Computed values

[DFT-PBEsol] beta-silicon nitride, H interstitial (Hᵢ), in the q = -1 charge state (remark: its small supercell probably lowers the symmetry): distance between H and its 2 nearest Si neighbours = 1.61 Å, H–Si bond-stretching force constant (2 nearest Si neighbours) = 4.8 eV/Å², distance between H and its 2 nearest N neighbours = 2.10 Å, H–N bond-stretching force constant (2 nearest N neighbours) = 4.1 eV/Å², H–N distance (3rd nearest N atom) = 2.11 Å, H–N bond-stretching force constant k (3rd closest N atom) = 3.7 eV/Å²
[HSE06 on r2SCAN geometries] amorphous InGaZnO4 of low density (5.53 g/cm³), In atom (neighbours O at 2.08, 2.10 and 2.24 Å; H at 1.68 Å; nearest metal In at 3.37 Å; 1.68 Å from the defect) at an O vacancy holding one H (charge 0; as H on metal; the missing O was bonded to 2 In and 1 Zn; nearest metals In at 1.9 Å, In at 2.3 Å, Zn at 2.4 Å, In at 3.2 Å and Zn at 3.3 Å) (remark: not checked against measurements; a learned potential made the glass; this method's Ga and In couplings were 30 to 70% too small in two measured radicals; the isotropic part lacks core polarization; this form is never the stable one in HSE06): Fermi contact term for ¹¹⁵In = -158 MHz, principal ¹¹⁵In hyperfine coupling constant of least magnitude = -147 MHz, A_mid(¹¹⁵In) (hyperfine principal value of intermediate magnitude) = -162 MHz, ¹¹⁵In HFCC (largest-magnitude principal component) = -167 MHz
[rev-vdW-DF2] Mo(C₆H₆)₂ adsorbed on NH-precovered Mo(110) with 4.6 NH per nm², 1.75 nm² surface supercell: smallest bond length between C of the adsorbate and Mo of the surface = 2.26 Å, longest molybdenum-carbon bond length in the adsorbate = 2.53 Å, maximum C–C bond distance in the adsorbate = 1.49 Å
[DFT-r2SCAN] amorphous In-Ga mixed oxide with a molar In-to-Ga ratio of 1:1, Ga atom (with a share of the trapped electrons; neighbours O at 1.88, 1.90 and 1.96 Å; nearest metal Ga at 2.43 Å; 3.1 Å from the defect) at interstitial H (charge -1; as a hydroxyl; nearest metals Ga at 2.4 Å, In at 2.6 Å, Ga at 2.9 Å, Ga at 3.0 Å and Ga at 3.1 Å) (remark: such values missed their lab check; a learned potential made the glass; metals trap two of the electrons, and in HSE06 such forms are almost never as stable as charge +1; includes a lasting rearrangement of the glass): ⁷¹Ga quadrupole coupling C_Q (eQV_zz/h) = -29.5 MHz, quadrupole asymmetry parameter η = 0.26
[RPBE] TiC(100)-supported Ti_4 cluster (bare support), before reaction with the surface (remark: the same calculation in r2SCAN+rVV10 missed its lab check; rests on an intact structure that is metastable against reacting with the surface): energy of the heaped or upright form less the flat-lying form = 1.20 eV
[DFT-HSE06] N dangling bond bonded to three Ga, close to the interface of Si₃N₄ on polar GaN faces, 0.9 Å into the GaN from interface 2, the N face, (000-1), of GaN against Si3N4, total charge 0, reaction: N-H + H′2 → N-H′ + HH′ (remark: one path at one site in one model; more than one step, with one saddle converged; not checked against measurements): forward reaction barrier = 2.15 eV, activation energy of the reverse reaction = 1.47 eV
[LAK on r2SCAN geometries] amorphous Ga2O3, Ga atom (bonded to 5 O; to 6 O without the defect; 2.13 Å from the defect) at an O vacancy holding one H (charge +1; as H on metal; the missing O was bonded to 4 Ga; nearest metals Ga at 1.8 Å, Ga at 2.1 Å, Ga at 2.2 Å, Ga at 2.3 Å and Ga at 3.4 Å) (remark: such values missed their lab check; a learned potential made the glass): ⁷¹Ga quadrupole coupling C_Q (eQV_zz/h) = -19.9 MHz
[DFT-PBEsol] NiSi₂ (nickel disilicide) (Fm3̄m, #225), Co interstitial (Coᵢ) (remark: not checked against measurements; the real crystal may never be dilute in its defects): relative formation energy of Co (most stable site = 0) under extreme Ni-rich conditions, at which a native defect forms at no energy cost = 2.00 eV, relative formation energy of Co (most stable site = 0) under extreme Si-rich conditions, at which a native defect forms at no energy cost = 3.42 eV, relative formation energy of Co (most stable site = 0) at chemical potentials midway between the two limits = 2.71 eV
[scalar-relativistic r2SCAN] pair of neutral Tc and I atoms in vacuum, projectile: Tc, target: I at rest, energy: lab frame, scattering: classical, potential: repulsive part, state: lowest found (remark: not checked against measurements): Sn at 177 eV = 484 eV Å², Sn at 531 eV = 925 eV Å², Sn at 1772 eV = 1700 eV Å², Sn at 5315 eV = 2760 eV Å²
[DFT-PBEsol] interstitial H at the asymmetric 52.2° grain boundary (3 -4 0)/(2 -11 10) (Σ75) in fcc Cu, site ranked 78 of 151 from the most stable by a learned potential, 1.04 solute atoms per nm² (remark: not checked against measurements): solute energy relative to that at its most favourable site in bulk Cu (negative values indicate a segregation tendency) = 0.05 eV
[DFT-PBEsol] coherent, periodic (111) multilayer of perovskite-phase SrTiO₃ and SrZrO₃, alternating slabs of 1 and 3 cation planes, no applied stress, P21/c, pseudocubic basis (a ≤ b ≤ c) (remark: not checked against measurements): length of lattice vector a = 4.033 Å, lattice constant b = 4.046 Å, unit cell parameter c = 4.046 Å, V/Z = 66.03 Å^3, ⟨B–X–B⟩ angle (B = octahedral cation, X = bridging anion) = 158.1 °, maximum absolute deviation of the lattice angles α, β, γ from 90° = 0.2 °
[DFT-r2SCAN] 4H-silicon carbide, Mg-for-Si substitution neighboring the H interstitial (Mg_Si–Hᵢ), 4H polytype, charge 0, C1 but nearly Cs symmetry, local vibrational mode: the 2nd highest of 3, a bend or wag of H across its bond to C: mode kinetic energy fraction on the defect H = 0.81, fraction of the mode's kinetic energy on a C atom 1.08 Å from the defect's H atom = 0.14, fraction of the mode's kinetic energy on a Mg atom 1.74 Å from the defect's H atom = 0.03, angle between the c axis and the displacement of the defect H atom = 67 °
[PBEsol on r2SCAN geometries] adsorbate-free monoclinic HfO₂(1̄11), recoil ejection of O from the surface, PKA: O with 3 O–Hf bonds to the surface, depth from topmost atom: 0.46 Å, direction: outward normal, cell: 1.31 nm², temperature: 0 K (remark: not checked against measurements): neutral O removal energy at frozen geometry = 9.99 eV
[DFT-r2SCAN] a Si vacancy near the interface of pseudomorphic Si0.5Ge0.5 on Si(001), 4.9 Å into the Si0.5Ge0.5 from interface 1, at a site bonded to 2 Ge + 2 Si (remark: one site in one model; shallow levels aren't counted): stable defect charge at EF − EV = 0, with EV that of Si₀.₅Ge₀.₅ = 0.00 e, stable charge state at the CBM of Si₀.₅Ge₀.₅ = -2 e
[a collision-limit estimate on ωB97M(2)//PBE0-D3(BJ)] gas-phase reaction In(hfac) → In + hfac, hfac: hexafluoroacetylacetonato (remark: not checked against measurements; spin-orbit coupling is treated only roughly): common logarithm of an upper bound on the high-pressure-limit rate constant in s⁻¹ at 200 °C = -28.6, common logarithm of an upper bound on the high-pressure-limit rate constant in s⁻¹ at 300 °C = -20.6, common logarithm of an upper bound on the high-pressure-limit rate constant in s⁻¹ at 400 °C = -14.9
[DFT-PBEsol] CoSi₂ (cobalt disilicide) (Fm3̄m, #225), randomly placed interstitial O atoms, c = 5.8/100 per lattice site (remark: not fully relaxed): atomic RMSD from ideal lattice sites = 0.16 Å, largest principal strain against the perfect crystal at equal volume (in any cell, uncertain by up to 2 points) = 0.6 %, mean number of silicon neighbours around an interstitial = 2, mean number of cobalt neighbours around an interstitial = 1.9
[DFT-HSE06] alpha-quartz silica, C-for-O substitution neighboring a C-for-Si substitution (C_O–C_Si), charge +1, spin 1/2, about C1 symmetry, nucleus: O with 1 C at 1.33 Å and 1 Si at 1.67 Å, 1.33 Å from the atom with the most spin: ¹⁷O isotropic hyperfine coupling constant = -19.0 MHz, electron–nuclear dipolar coupling constant T for ¹⁷O (A∥ = A_iso + 2T) = -30.2 MHz, quadrupolar coupling constant χ of oxygen-17 = -9.53 MHz, η = 0.35, Voronoi atomic spin population ρ = 0.160 electrons, Ns↑ − Ns↓ in the atom's PAW sphere = 0.003 electrons
[harmonic transition-state theory on rev-vdW-DF2] AlH₂(N(CH₃)₂)* → AlH₂* + N(CH₃)₂* on Al/Sc-terminated Al₃Sc(111) (remark: this method missed its lab check on barriers): log10 k_fwd (s⁻¹) at 200 °C = 6.0, log10 k_fwd (s⁻¹) at 300 °C = 7.3, log10 k_fwd (s⁻¹) at 400 °C = 8.2, 300 °C reverse rate constant per site at unit coverages, log10(k/s⁻¹) = 8.9, reactive sticking coefficient at 300 °C (log10) = 0.0
[r2SCAN ΔSCF on r2SCAN+rVV10 geometries] H-terminated Si(100)-(2×1) (one H per dimer atom), Sn atom (in Cl3Sn; bonded to 3 Cl, and to Si of the surface) of reacted SnCl4 (split into Cl3Sn (on Si) and Cl (on Si)), θ = 0.85 nm⁻² (remark: its lab check passed, but had no case like this; its calibration, in a metal, may not carry over; other products may be lower): Sn 3d5/2 XPS binding energy referred to the vacuum level of the surface before adsorption and calibrated to a single measured peak = 491.60 eV
[ωB97M-V//ωB97X-D3(BJ)] gas-phase bond fission of SiHBr₂ yielding SiBr₂ + H (remark: not checked against measurements): bond cleavage energy at 0 K = 1.89 eV
[rev-vdW-DF2] atomic H adsorbed on Rh(111) precovered with 7.0 SiCl per nm², 1.01 nm² cell (remark: this method missed its lab check on clean surfaces): formation energy with H₂(g) as the reference state = -0.47 eV, adsorption energy penalty vs. the clean surface (positive = weaker binding) = 0.05 eV
[scalar-relativistic Hartree-Fock] an isolated pair of neutral V and Pb atoms, lowest electronic state found, relative to the separate atoms (remark: not checked against measurements): interaction potential at an internuclear distance of 0.3 Å = 10496.2 eV, interaction potential at an internuclear distance of 0.35 Å = 7006.1 eV, interaction potential at an internuclear distance of 0.4 Å = 4787.5 eV, interaction potential at an internuclear distance of 0.45 Å = 3387.1 eV, interaction potential at an internuclear distance of 0.5 Å = 2468.9 eV, interaction potential at an internuclear distance of 0.6 Å = 1370.9 eV
[RPBE on rescaled r2SCAN geometries] Nb (Im-3m), free-standing 2.99 nm thick (100) film, 18 atomic layers: N(EF) = 1.32 states/(eV atom)
[ωB97M(2)//PBE0-D3(BJ)] gas-phase reaction TeMe(tBu) → TeMe + tBu (remark: spin-orbit coupling is treated only roughly): BDE_298 = 207.2 kJ/mol